Compound & System & Method & Remark & Valence band maximum relative to the vacuum above (at 0.17 of the way from Γ to K) [eV] & Share of the valence band maximum on layer 1 from the bottom [%] & Share of the valence band maximum on layer 2 from the bottom [%] & Conduction band minimum relative to the vacuum above (at Γ) [eV] & Share of the conduction band minimum on layer 1 from the bottom [%] & Share of the conduction band minimum on layer 2 from the bottom [%] \\
\hline
bilayer of GaSe-type Ga2SSe (Se-Ga-Ga-S from the bottom) on GaSe in AbbA CbbC stacking & sites lettered from the bottom, anions in capitals, strained to a common lattice & HSE06 on r2SCAN+rVV10 geometries & not checked against measurements & -6.266 & 50 & 50 & -3.699 & 22 & 78 \\